First-principles data

the gas-phase dissociative electron attachment e⁻ + NbOCl → NbCl + O⁻ by B2GP-PLYP-D3(BJ)//ωB97X-D3(BJ) (remark: not checked against measurements) => reaction threshold energy from thermochemistry at 0 K 6.35 eV